Simulation summary

layered double perovskite Cs₄Bi₂CdCl₁₂
functional: r2SCAN+rVV10
distance between the nearest bismuth and chlorine atoms: 2.58 Å
distance between the nearest cadmium and chlorine atoms: 2.59 Å
distance between the nearest cesium and chlorine atoms: 3.71 Å

Si2BAs [I-42d]
functional: r²SCAN
average phonon frequency ⟨ω⟩: 384 1/cm
equivalent Debye temperature for the first phonon frequency moment: 737 K
width of the widest forbidden frequency range between phonon bands: 152 1/cm
zero-point energy: 71.4 meV per atom
specific heat at constant volume at 298 K: 0.521 kJ/(kg K)